RPBE//rev-vdW-DF2 predicts that Al(C2H5)3Cl adsorbed on Al-terminated Ni2Al3(10-11) (remark: the same calculation in rev-vdW-DF2 missed its lab check) has a formation energy relative to Al(s), CH4(g), HCl(g) and H2(g) of 3.06 eV.
RPBE//rev-vdW-DF2 predicts that Ir(100) with adsorbed Ir(CO)3 (remark: the same calculation in rev-vdW-DF2 missed its lab check) has a formation energy relative to Ir(s), CH4(g), H2O(g) and H2(g) of 3.85 eV.
rev-vdW-DF2 predicts that SiH3SiHSiH3 adsorbed on Ru/Si-terminated CsCl-type RuSi(110) precovered with 6.2 CO per nm² (0.97 nm² surface supercell) (remark: this method missed its lab check on clean surfaces; an adsorbed state may be short-lived) has a formation energy relative to SiH4(g) and H2(g) of -0.96 eV.
hybrid DFT (HSE06) gives an interstitial O2 molecule in 5:1:6 amorphous In-Ga-Zn oxide (ratio In:Ga:Zn) (located by a void, where at net charge 0 it sits as triplet molecular O2, one O free of metal bonds and the other forming a 2.32 Å Zn–O bond, electron chemical potential at the CBM, gaseous O2 as reference state) (remark: a learned potential made the glass; not checked against measurements, and a related check on crystals missed; without dispersion; one site in one model; includes a lasting rearrangement of the glass) a ΔEf (charge -2) of 0.18 eV.
optB88-vdW//rev-vdW-DF2 gives Al(C2H5)(EtCp) adsorbed on Al/Ru-terminated RuAl(110) (remark: the same calculation in rev-vdW-DF2 missed its lab check; an adsorbate's ring lies on the surface, and has nearly left its metal; some starts fell apart, so it may be short-lived) an energy of formation from Al(s), CH4(g) and H2(g) of 5.39 eV.
RPBE//rev-vdW-DF2 gives the cyclic surface species cyclo[CCHCHCHCHCH] on the mixed silicon/titanium-terminated Ti5Si3(0001) face (remark: the same calculation in rev-vdW-DF2 missed its lab check; the program warned about an electronic state) a formation energy relative to CH4(g) and H2(g) of 7.17 eV.
rev-vdW-DF2 gives CH3CH2CH2CH adsorbed on Al/Cu-terminated θ-CuAl2(101) (remark: this method missed its lab check) a formation energy relative to CH4(g) and H2(g) of 2.86 eV.
hybrid DFT (HSE06) gives an O vacancy near the interface of amorphous HfO2 on amorphous Al2O3 (0.1 Å into the amorphous Al2O3 from interface 1, at a site bonded to 1 Al + 2 Hf, Fermi level at the VBM of amorphous HfO2, against O2 molecules) (remark: one site in one model; not checked against measurements) a ΔEf, charge state 0 of 6.68 eV, a ΔEf, charge state -1 of 11.57 eV and a ΔEf, charge state -2 of 17.10 eV.
optB88-vdW//rev-vdW-DF2 gives Al(C2H5)2 adsorbed on Al/Cu-terminated η2-CuAl (001) (b < c < a axis convention) (remark: the same calculation in rev-vdW-DF2 missed its lab check) an energy of formation from Al(s), CH4(g) and H2(g) of 1.69 eV.
optB88-vdW//rev-vdW-DF2 gives NiCpN adsorbed on Al-terminated NiAl(100) (remark: the same calculation in rev-vdW-DF2 missed its lab check) a formation energy relative to Ni(s), CH4(g), NH3(g) and H2(g) of 3.85 eV.
hybrid DFT (HSE06) predicts that interstitial H near the Si2N2O/Si(001) interface (1.0 Å into the Si from interface 1, bonded to 1 Si when charged +1 and to 1 Si when charged -1, Fermi level set to the Si valence-band maximum, relative to H2 molecules) (remark: one site in one model; includes a wider rearrangement of the stack; not checked against measurements) has a ΔEf, charge state +1 of -1.97 eV.
optB88-vdW//rev-vdW-DF2 gives atomic O adsorbed on Ru(0001) precovered with 1.3 cod per nm² (1.59 nm² cell, cod: 1,5-cyclooctadiene) (remark: the same calculation in rev-vdW-DF2 missed its lab check on clean surfaces) a formation energy relative to H2O(g) and H2(g) of -0.72 eV.
r²SCAN+rVV10//rev-vdW-DF2 predicts that CCF3 adsorbed on Rh(100) (remark: the same calculation in rev-vdW-DF2 missed its lab check) has a formation energy referenced to gas-phase CH4, HF and H2 of 2.68 eV.
hybrid DFT (HSE06) gives an O vacancy close to the o-HfO2(100)/a-SiO2 heterointerface (3.0 Å into the orthorhombic HfO2 from interface 2, at a site bonded to 4 Hf, Fermi level at the VBM of orthorhombic HfO2, against O2 molecules) (remark: one site in one model; not checked against measurements) a ΔEf, charge state +1 of 2.22 eV, a ΔEf, charge state 0 of 6.24 eV, a ΔEf, charge state -1 of 11.60 eV and a ΔEf, charge state -2 of 16.69 eV.
hybrid DFT (HSE06) predicts that interstitial O near the interface of amorphous HfO2 on amorphous In2O3 (1.0 Å into the amorphous In2O3 from interface 1, bonded to 1 Hf + 2 In at charge +2, bonded to 2 Hf + 2 In at charge -2, Fermi level at the VBM of amorphous In2O3, against O2 molecules) (remark: one site in one model; the defect moves or rebonds away from this site; not converged with the cell's size; its depth differs with its charge; not checked against measurements) has a ΔEf, charge state -1 of 2.99 eV and a ΔEf, charge state -2 of 4.25 eV.
DFT (r2SCAN) predicts that a vacant Si site near the SiO2/Si(001) interface (structural model 3) (in Si, 0.5 Å from interface 1, site coordinated by 4 Si, EF at the Si VBM, chemical potential referenced to Si) (remark: one site in one model; includes a wider rearrangement of the stack; not checked against measurements) has a ΔEf, charge state 0 of 0.71 eV.
hybrid DFT (HSE06) predicts that Hf substituting for In near the a-HfO2/a-In3GaZn2O8 interface (1.5 Å into the amorphous In3GaZn2O8 from interface 1, at a site bonded to 5 O, Fermi level at the VBM of amorphous In3GaZn2O8, against hcp Hf and tetragonal In) (remark: one site in one model; a hybrid's energy for a metal is a doubtful reference; not checked against measurements) has a ΔEf, charge state +1 of -7.63 eV.
rev-vdW-DF2 predicts that Mo(CH3NCH2)(N(CH3)2) adsorbed on Si-terminated Mo3Si(110) precovered with 14.8 Si per nm² (1.35 nm² cell) (remark: this method missed its lab check on clean surfaces; the surface itself rearranges; the layer has a lower arrangement that the search missed) has a formation energy relative to Mo(s), CH4(g), NH3(g) and H2(g) of 3.05 eV and a change in E_ads with respect to the pristine surface (positive = less strongly bound) of 0.46 eV.
DFT (r2SCAN) gives an O vacancy capturing one H in amorphous In-Hf-O (In:Hf = 5:1) (averaged over sites, EF = CBM, ½O2 and ½H2 references) (remark: a learned potential made the glass; not checked against measurements) a ΔEf (charge +1) of 3.06 eV.
optB88-vdW//rev-vdW-DF2 gives Pt(111) with adsorbed cyclo-CCCH2CHCCHCH2CH (remark: the same calculation in rev-vdW-DF2 missed its lab check) a formation energy relative to CH4(g) and H2(g) of 8.10 eV.
DFT (r2SCAN) gives interstitial H near the interface of Si3N4 on the polar faces of Al0.25Ga0.75N (0.1 Å into the amorphous Si3N4 from interface 2, the N face, (000-1), of Al0.25Ga0.75N against Si3N4, bonded to 1 N at charge +1, bonded to 1 Si at charge -1, Fermi level at the VBM of Al0.25Ga0.75N, against H2 molecules) (remark: one site in one model; the H stays a proton, with its electrons on the stack's own atoms; not checked against measurements) a ΔEf, charge state 0 of 1.48 eV.
rev-vdW-DF2 predicts that CCC on the Al-terminated (110) surface of D0₂₃ ZrAl3 (remark: this method missed its lab check) has a formation energy relative to CH4(g) and H2(g) of 4.27 eV.
hybrid DFT (HSE06) gives interstitial H near the interface of Al2O3 on cation-terminated In0.5Ga0.5As(001) (4.3 Å into the In0.5Ga0.5As from interface 1, the upper cation-terminated (001) face of In0.5Ga0.5As against Al2O3, bonded to 1 As at charge +1, bonded to 1 Ga at charge -1, Fermi level at the VBM of In0.5Ga0.5As, against H2 molecules) (remark: one site in one model; not checked against measurements) a ΔEf, charge state 0 of 1.73 eV and a ΔEf, charge state -1 of 2.09 eV.
r²SCAN+rVV10//rev-vdW-DF2 gives Al(N(CH3)2)2 adsorbed on Al/Co-terminated CoAl(110) precovered with 14.3 Al per nm² (0.91 nm² surface supercell) (remark: the same calculation in rev-vdW-DF2 missed its lab check on clean surfaces; the slab's lower magnetic state isn't used) a formation energy relative to Al(s), CH4(g), NH3(g) and H2(g) of 1.03 eV and a change in E_ads with respect to the pristine surface (positive = less strongly bound) of -0.56 eV.
RPBE//rev-vdW-DF2 predicts that CH2C(CH2)NC at Ni-terminated Ni2Si(100) (δ phase, b < a < c axis convention) precovered by 7.6 Si per nm² (1.05 nm² surface supercell) (remark: the same calculation in rev-vdW-DF2 missed its lab check on clean surfaces) has a formation energy referenced to gas-phase CH4, NH3 and H2 of 6.63 eV and a change in E_ads with respect to the pristine surface (positive = less strongly bound) of 0.28 eV.
rev-vdW-DF2 predicts that atomic H adsorbed on Al-terminated γ-TiAl(110) precovered with 7.3 I per nm² (1.37 nm² cell) (remark: this method missed its lab check on clean surfaces; the surface itself rearranges; the layer rearranges into a lower form than its reference; an adsorbed state may be short-lived; the search may have missed a lower arrangement of the layer; may include a further rebuilding of the surface) has a formation energy w.r.t. H2 gas of -0.98 eV and a change in E_ads with respect to the pristine surface (positive = less strongly bound) of -0.42 eV.
HISS predicts that an O vacancy near the interface of SiO2 on GaN(1-100) (4.5 Å into the amorphous SiO2 from interface 1, at a site bonded to 2 Si, Fermi level at the VBM of GaN, against O2 molecules) (remark: one site in one model; not checked against measurements) has a ΔEf, charge state +1 of 4.96 eV and a ΔEf, charge state 0 of 5.72 eV.
rev-vdW-DF2 predicts that RhCl(CO) on the Si-terminated RhSi(011) surface (MnP type, axes b < a < c) with a precoverage of 3.8 Cl per nm² (1.58 nm² surface supercell) (remark: this method missed its lab check on clean surfaces) has a formation energy w.r.t. Rh(s) + CH4(g) + H2O(g) + HCl(g) + H2(g) of 0.30 eV.
HSE06+D3(BJ) gives a W vacancy near the amorphous HfO2/monolayer WSe2 interface (3.2 Å into the monolayer WSe2 from interface 2, at a site bonded to 6 Se, Fermi level at the VBM of monolayer WSe2, against bcc W) (remark: one site in one model; the carrier is trapped on other atoms nearby; not converged with the cell's size; a hybrid's energy for a metal is a doubtful reference; not checked against measurements) a ΔEf, charge state -3 of 7.97 eV and a ΔEf, charge state -4 of 9.34 eV.
rev-vdW-DF2 gives atomic tungsten on the silicon-terminated (112) face of tetragonal WSi2 precovered with oxygen at 14.5 atoms/nm² (1.24 nm² surface supercell) (remark: this method missed its lab check on clean surfaces; the surface itself rearranges; the layer rearranges into a higher form than its reference, and a lower one may exist; an adsorbed state may be short-lived; the layer has a lower arrangement that the search missed; may include a further rebuilding of the surface) a formation energy relative to the W bulk phase of 1.05 eV and a change in E_ads with respect to the pristine surface (positive = less strongly bound) of -0.41 eV.
DD-PBE0 predicts that interstitial O in amorphous In-Zn-O with an In/Zn atomic ratio of 2/1 (at a site where it rests at charge 0 as a peroxide ion, with O bonded to In at 2.16 Å, In at 2.36 Å, In at 2.43 Å, In at 2.57 Å, and O bonded to In at 2.20 Å, In at 2.31 Å, Fermi level at the conduction band minimum, against ½O2) (remark: a learned potential made the glass; not checked against measurements, and a related check on crystals missed; one site in one model) has a ΔEf (charge -2) of -0.84 eV.
RPBE//rev-vdW-DF2 predicts that HCOO adsorbed on Mo(110) precovered with 1.8 CH2CHCHCH2 per nm² (1.12 nm² cell) (remark: the same calculation in rev-vdW-DF2 missed its lab check on clean surfaces; the layer has a lower arrangement that the search missed) has a formation energy referenced to gas-phase H2O, CH4 and H2 of 0.94 eV and a change in E_ads with respect to the pristine surface (positive = less strongly bound) of -0.04 eV.